Task: estimate the RPBE//rev-vdW-DF2 result for the reaction AlH3(N(CH3)3)* → AlH3* + N(CH3)3* on Al/Ni-terminated NiAl(110) precovered with 3.2 CH2CHCH2 per nm² (surface cell area 0.94 nm²) (remark: only an estimate, as no saddle converged; the clean surface's value is doubtful; the top lies below the separated reactants or products).
Answer: transition-state destabilisation relative to the clean surface, both energies referenced to the gas (positive = less stable) 0.31 eV

Q: What does RPBE//rev-vdW-DF2 give for the reaction Ni(acac)2* + H* → Ni(acac)* + Hacac* on Ni/Si-terminated NiSi(111) precovered with 2.6 H per nm² (1.54 nm² cell, Hacac: acetylacetone (enol), acac: acetylacetonate) (remark: only an estimate, as no saddle converged; it binds differently on the clean surface; the clean surface's cell may differ in width; the clean surface's value is doubtful)?
A: The transition-state destabilisation relative to the clean surface, both energies referenced to the gas (positive = less stable) is 1.59 eV.